{"formula": "cesium rubidium vanadium nitride CsRbV₂N₄", "sg": "F-43m", "xc": "rev-vdW-DF2", "remark": "doubtful: the cell and its end members may not have kept one structure", "E_mix (ref. RbVN₂ and CsVN₂, both Fd-3m) [meV atom⁻¹]": -1.870}